Relaxed structures from a DFT study of a free-standing (101) film of 6 cation layers cut from rutile (P42/mnm) GeO2; 2×1 cell, with 6 H2O taken up on each face per 46 Å² cell

They can include metastable forms, forms that only their symmetry keeps from distorting, and reference structures, such as a clean host or a free molecule. Many lattices were held, and may come from another functional. Learned potentials proposed many of the starting structures, and made any amorphous part.

A film (24 Ge, 24 H and 60 O atoms), relaxed in r2SCAN+rVV10:
108
Lattice="8.8083 0 0 0 5.2593 0 0 0 35.1" pbc="T T F"
H 0.394 3.479 6.993
O 7.424 0.689 7.739
O 8.546 3.475 7.695
H 8.186 4.397 7.7
H 7.785 1.589 7.763
H 6.879 0.598 8.541
H 0.569 3.16 9.249
H 5.432 1.903 9.476
H 1.425 0.951 9.582
H 5.437 4.457 9.576
O 1.224 0.066 9.942
O 5.663 0.099 9.89
O 5.365 2.763 9.917
O 1.024 2.655 9.959
H 2.344 3.247 10.313
H 8.678 0.543 10.366
H 4.231 0.58 10.355
H 6.779 3.189 10.355
O 3.502 1.125 10.786
O 7.919 1.102 10.797
O 7.519 3.738 10.782
O 3.1 3.756 10.796
Ge 0.038 2.586 11.519
Ge 4.412 2.597 11.518
Ge 2.164 5.213 11.518
Ge 6.597 5.221 11.518
O 1.359 1.488 12.278
O 5.754 1.476 12.255
O 0.845 4.112 12.276
O 5.259 4.108 12.253
O 3.05 0.029 13.197
O 7.448 0.023 13.204
O 3.563 2.658 13.203
O 7.961 2.655 13.198
Ge 2.21 1.534 13.944
Ge 6.612 1.537 13.934
Ge 4.399 4.169 13.936
Ge 8.801 4.161 13.944
O 0.851 0.411 14.673
O 5.254 0.415 14.668
O 1.351 3.041 14.675
O 5.756 3.045 14.666
O 3.057 1.605 15.615
O 7.459 1.604 15.61
O 3.551 4.235 15.611
O 7.954 4.234 15.615
Ge 0.001 0.481 16.346
Ge 4.406 0.48 16.346
Ge 2.201 3.112 16.347
Ge 6.604 3.109 16.344
O 0.854 1.985 17.082
O 5.257 1.985 17.079
O 1.349 4.616 17.082
O 5.752 4.614 17.079
O 3.551 0.548 18.02
O 7.954 0.548 18.017
O 3.057 3.179 18.019
O 7.459 3.177 18.017
Ge 4.403 2.053 18.754
Ge 8.807 2.051 18.754
Ge 2.204 4.683 18.755
Ge 6.607 4.68 18.752
O 1.35 0.928 19.489
O 5.751 0.927 19.484
O 0.854 3.558 19.484
O 5.257 3.557 19.488
O 3.554 2.118 20.431
O 7.957 2.122 20.426
O 3.052 4.747 20.433
O 7.457 4.751 20.424
Ge 2.197 0.996 21.165
Ge 6.599 0.999 21.155
Ge 0.007 3.631 21.155
Ge 4.409 3.624 21.163
O 1.361 2.51 21.895
O 5.758 2.504 21.902
O 0.847 5.138 21.901
O 5.246 5.134 21.896
O 7.449 1.045 22.821
O 3.055 1.057 22.844
O 3.55 3.684 22.846
O 7.964 3.68 22.823
Ge 2.212 2.571 23.581
Ge 6.644 2.579 23.581
Ge 4.397 5.195 23.581
Ge 8.77 5.206 23.58
O 0.89 1.43 24.302
O 5.306 1.408 24.313
O 5.709 4.036 24.303
O 1.29 4.053 24.317
H 0.13 1.989 24.734
H 4.578 1.952 24.744
H 2.029 4.602 24.744
H 6.464 4.544 24.787
O 7.784 5.136 25.14
O 3.145 2.433 25.209
O 7.585 2.466 25.157
O 3.443 5.029 25.182
H 7.383 1.58 25.517
H 3.371 3.334 25.524
H 3.376 0.629 25.623
H 8.239 4.632 25.851
H 1.924 1.934 26.559
H 1.018 0.946 27.34
O 1.38 1.846 27.361
H 0.619 3.398 27.403
O 0.258 4.319 27.409
H 8.406 4.313 28.107

A film (24 Ge, 24 H and 60 O atoms), relaxed in r2SCAN+rVV10:
108
Lattice="8.8083 0 0 0 5.2593 0 0 0 35.2" pbc="T T F"
H 4.821 3.484 7.008
O 4.157 3.476 7.702
H 3.795 4.397 7.707
O 3.029 0.689 7.754
H 3.392 1.589 7.774
H 2.487 0.602 8.557
H 4.976 3.163 9.271
H 1.031 1.905 9.501
H 5.831 0.955 9.606
H 1.035 4.462 9.597
O 1.261 0.103 9.912
O 0.963 2.766 9.94
O 5.63 0.07 9.966
O 5.429 2.659 9.981
H 6.749 3.25 10.336
H 4.276 0.546 10.389
H 8.636 0.583 10.378
H 2.376 3.193 10.378
O 3.516 1.105 10.819
O 7.908 1.128 10.81
O 3.116 3.741 10.805
O 7.505 3.759 10.819
Ge 0.009 2.6 11.54
Ge 4.443 2.589 11.542
Ge 2.194 5.224 11.54
Ge 6.57 5.216 11.542
O 1.351 1.479 12.277
O 5.765 1.491 12.3
O 0.856 4.111 12.276
O 5.25 4.115 12.299
O 3.045 0.026 13.226
O 7.456 0.032 13.219
O 3.558 2.658 13.22
O 7.968 2.661 13.226
Ge 2.208 1.539 13.956
Ge 6.615 1.536 13.966
Ge 4.398 4.164 13.966
Ge 8.805 4.171 13.959
O 0.852 0.417 14.69
O 5.257 0.413 14.695
O 1.352 3.047 14.689
O 5.756 3.043 14.697
O 3.055 1.606 15.632
O 7.462 1.607 15.636
O 3.55 4.235 15.636
O 7.956 4.237 15.633
Ge 0.002 0.481 16.367
Ge 4.406 0.482 16.366
Ge 2.201 3.109 16.365
Ge 6.606 3.113 16.368
O 0.854 1.984 17.101
O 5.259 1.985 17.103
O 1.348 4.613 17.101
O 5.754 4.615 17.103
O 3.55 0.547 18.038
O 7.955 0.547 18.04
O 3.056 3.176 18.038
O 7.461 3.178 18.04
Ge 4.403 2.049 18.774
Ge 8.807 2.051 18.775
Ge 2.203 4.678 18.773
Ge 6.609 4.681 18.776
O 1.347 0.924 19.506
O 5.754 0.925 19.51
O 0.854 3.553 19.509
O 5.259 3.555 19.505
O 3.552 2.118 20.446
O 3.053 4.748 20.445
O 7.958 2.114 20.452
O 7.457 4.744 20.453
Ge 2.194 0.995 21.177
Ge 6.602 0.992 21.186
Ge 0.006 3.619 21.184
Ge 4.412 3.626 21.175
O 1.354 2.499 21.924
O 5.765 2.505 21.916
O 0.842 5.129 21.918
O 5.252 5.132 21.921
O 3.046 1.04 22.843
O 3.559 3.676 22.843
O 7.459 1.052 22.865
O 7.953 3.679 22.867
Ge 2.242 2.574 23.603
Ge 6.615 2.565 23.602
Ge 4.368 5.201 23.598
Ge 8.799 5.189 23.602
O 0.903 1.401 24.333
O 5.294 1.424 24.32
O 1.302 4.029 24.325
O 5.693 4.048 24.338
H 0.176 1.945 24.766
H 4.54 1.98 24.759
H 2.054 4.536 24.81
H 6.434 4.596 24.764
O 7.547 2.425 25.231
O 3.181 2.464 25.182
O 7.846 5.026 25.203
O 3.379 5.132 25.157
H 2.982 1.579 25.542
H 7.772 3.324 25.549
H 7.764 0.632 25.631
H 3.84 4.647 25.87
H 6.299 1.966 26.6
O 5.749 1.818 27.388
H 5.093 0.195 27.524
H 5.338 2.686 27.534
O 4.691 4.551 27.539
H 3.989 4.612 28.192

A film (24 Ge, 24 H and 60 O atoms), relaxed in r2SCAN+rVV10:
108
Lattice="8.8083 0 0 0 5.2593 0 0 0 35" pbc="T T F"
H 6.192 0.849 6.983
O 6.855 0.843 7.68
H 7.216 1.764 7.683
O 7.978 3.316 7.727
H 7.616 4.217 7.748
H 8.521 3.229 8.529
H 6.031 0.53 9.243
H 1.169 4.531 9.47
H 1.164 1.828 9.567
H 5.176 3.58 9.576
O 1.237 0.132 9.91
O 0.938 2.729 9.882
O 5.378 2.695 9.936
O 5.578 0.025 9.953
H 4.258 0.616 10.307
H 8.632 0.559 10.348
H 2.371 3.209 10.349
H 6.731 3.172 10.359
O 3.503 1.125 10.79
O 7.892 1.107 10.776
O 7.491 3.73 10.79
O 3.099 3.753 10.78
Ge 0.006 2.59 11.51
Ge 4.438 2.582 11.512
Ge 2.19 5.226 11.511
Ge 6.565 5.215 11.513
O 1.344 1.478 12.246
O 0.849 4.105 12.247
O 5.758 1.481 12.269
O 5.243 4.117 12.271
O 3.039 0.027 13.197
O 7.45 0.024 13.191
O 3.553 2.657 13.19
O 7.964 2.651 13.197
Ge 2.204 1.538 13.929
Ge 6.61 1.531 13.936
Ge 4.393 4.163 13.937
Ge 8.8 4.165 13.927
O 0.847 0.414 14.659
O 5.251 0.411 14.667
O 1.349 3.044 14.66
O 5.752 3.039 14.666
O 3.051 1.604 15.604
O 7.457 1.602 15.608
O 3.546 4.233 15.607
O 7.953 4.233 15.603
Ge -0.001 0.478 16.336
Ge 4.402 0.481 16.339
Ge 2.197 3.108 16.338
Ge 6.602 3.11 16.338
O 0.85 1.983 17.071
O 5.254 1.984 17.074
O 1.346 4.613 17.072
O 5.75 4.614 17.073
O 3.548 0.547 18.011
O 7.953 0.546 18.01
O 3.052 3.176 18.011
O 7.457 3.176 18.01
Ge 4.4 2.052 18.747
Ge 8.804 2.05 18.745
Ge 2.201 4.681 18.746
Ge 6.605 4.681 18.745
O 1.348 0.928 19.478
O 5.751 0.927 19.478
O 0.85 3.557 19.476
O 5.253 3.558 19.477
O 3.552 2.117 20.422
O 7.957 2.115 20.421
O 3.048 4.747 20.423
O 7.453 4.744 20.42
Ge 0.004 3.624 21.149
Ge 2.193 0.998 21.153
Ge 6.598 0.992 21.151
Ge 4.407 3.627 21.151
O 1.358 2.51 21.89
O 5.762 2.506 21.885
O 0.837 5.14 21.886
O 5.243 5.136 21.89
O 3.041 1.047 22.83
O 7.445 1.04 22.826
O 3.562 3.674 22.828
O 7.96 3.673 22.824
Ge 2.228 2.582 23.572
Ge 6.615 2.579 23.566
Ge 4.383 5.209 23.577
Ge 8.779 5.201 23.566
O 5.297 1.425 24.298
O 0.872 1.458 24.299
O 1.312 4.076 24.295
O 5.712 4.054 24.303
H 0.07 2.031 24.661
H 2.078 4.622 24.718
H 4.544 1.953 24.752
H 6.463 4.565 24.769
O 7.58 2.464 25.141
O 3.2 2.505 25.157
O 3.422 5.112 25.156
O 7.835 5.121 25.165
H 7.363 1.599 25.534
H 3.646 4.262 25.574
H 2.871 1.808 25.747
H 8.237 4.463 25.762
H 1.004 1.161 26.177
O 1.254 1.299 27.105
H 0.683 2.987 27.422
H 1.074 0.432 27.506
O 0.309 3.891 27.505
H 8.313 3.766 28.017
